DFT results

* YIn6, (100) film, about 10 Å thick, with Sn for the outermost In: GGA-PBEsol DOS within ~0.2 eV of EF 0.521 states/eV per atom
* monoclinic Ti4Co3NiSi4 in Pm, #6: GGA-PBEsol formation energy per atom -0.89 eV/atom
* tetragonal YGeS in I4/mmm, #139, (100)-oriented surface, 5.6 Å slab: r2SCAN meta-GGA surface energy per unit area 1.17 J m-2
* rhombohedral V3Mn4Si in R-3m, #166, tin replacing vanadium (Sn_{V}) (8-fold site), 1 in every 12 substituted: r2SCAN meta-GGA (remark: doubtful) substitution energy 1.52 eV
* trigonal Au7In3 in P-3c1, #165: PET-MAD-S 1.6 (machine-learned potential) elastic stiffness constant C44 9.82 GPa, Voigt-Reuss-Hill Poisson ratio ν_VRH 0.425
* Cd2HgTe3 in Cc, (010) surface, 13.8 Å film: HSE06 hybrid DFT theoretical VBM–CBM gap 1.57 eV
* monoclinic Sr3MgIn2 in P2/m, #10: r2SCAN meta-GGA DOS within ~0.4 eV of EF 0.637 states/eV per atom, G_Hill 17.52 GPa, VRH-averaged elastic modulus E 43.33 GPa, Voigt-Reuss-Hill Poisson ratio ν_VRH 0.237, polycrystalline longitudinal elastic wave velocity vl 3.490 km/s, polycrystalline transverse sound velocity 2.050 km/s
* GaAl6As7 in R3, neutral As vacancy (site 2 of 3), 56-atom cell: DFT-LDA M_tot per cell 0.900 μB, largest atomic spin magnetic moment 0.125 μB
* monoclinic Sc6PAs5 in C2/m, #12: SG4 DOS within ~0.4 eV of EF 0.157 states/eV per atom
* trigonal VMo2CrN4 in P3m1, #156, (11-20)-oriented surface, 4.2 Å slab: r2SCAN meta-GGA theoretical VBM–CBM gap 0.00 eV
* Tl2MnSnCl6 in R-3: DFT-LDA (remark: not the ground state) largest atomic spin magnetic moment 4.399 μB
* monoclinic HfPtSi in P21/m, #11, neutral platinum interstitial (Pt_{i}), 36 atoms per supercell, pure elements as reference: r2SCAN meta-GGA defect formation energy 3.86 eV
* HfSeH2 in R-3m, sheet, 1 layer: r2SCAN+D3(BJ) energy of cleavage 0.41 J m-2
* tetragonal HfNbMn2 in P4/mmm, #123, (110)-oriented surface, 4.3 Å slab: r2SCAN meta-GGA (remark: doubtful) E_vac − EF 4.34 eV
* orthorhombic Ag7AuAl6 in Amm2, #38: GGA-PBEsol calculated density 8.209 g/cc, mean nearest-neighbour distance 2.698 Å, cell length a 4.787 Å, lattice constant b 4.788 Å, unit-cell parameter c 19.66 Å, average distance d_avg from Au to the 10 nearest atoms 2.800 Å
* orthorhombic RbKPtTe2 in Imm2, #44: GGA-PBEsol V/N 33.0 Å³/atom
* Ta4W in I4/m, (100) surface, 7.3 Å film: GAM theoretical VBM–CBM gap 0.00 eV
* tetragonal Zr3Au2In in P4/mmm, #123, (110)-oriented surface, 8.7 Å slab: r2SCAN meta-GGA E_vac − EF 3.86 eV
* tetragonal Ti8N4O in P-4m2, #115, neutral titanium vacancy defect (Vac_{Ti}) (next to 1 N and 2 O), 26-site supercell: r2SCAN meta-GGA DOS within ~0.4 eV of EF 0.569 states/eV per atom
* indium antimonide, ruthenium replacing indium (Ru_{In}), 1 in every 16 substituted: GGA-PBEsol (remark: doubtful) substitution energy 2.05 eV
* monoclinic Cs2Al2P2S in C2/m, #12, (010)-oriented surface, 9.9 Å slab: WC electron affinity χ 2.02 eV
* tetragonal TaCoAl2 in P4/mmm, #123, (110)-oriented surface, 12.0 Å slab: PET-OMat-S (machine-learned potential) surface energy per unit area 1.96 J m-2
* tetragonal Nb4N5 in I4/m, #87, (100)-oriented surface, 6.8 Å slab: HISS+SOC E_vac − EF 2.79 eV
* WC-type hafnium monosulfide, (11-20)-oriented surface, 10.1 Å slab: r2SCAN meta-GGA E_vac − EF 3.60 eV